Simulation summary

crystal	symmetry	method	result
tetragonal ZnSc(PO4)(SO4)	I-4m2	DFT-r2SCAN	net magnetic moment μ 0.00 Bohr magnetons per atom
orthorhombic Ca3Sn2O7	Cmc21	QSGW with the vertex	E_g (QSGW with vertex corrections) 6.22 eV; E_g^dir (QSGW + vertex) 6.27 eV
MnCoAs2	P-6m2	DFT-r2SCAN	E_form -0.31 eV atom⁻¹
cubic ScHf8Zr12Nb6N27	Fm-3m	DFT-r2SCAN	net magnetic moment μ 0.00 Bohr magnetons per atom